BeC2Li2O6 (C2); PBE0; calculated band gap 8.26 eV
Cd3Cr2O6 (C2/m); r2SCAN+U; formation energy from the elements -1.75 eV atom⁻¹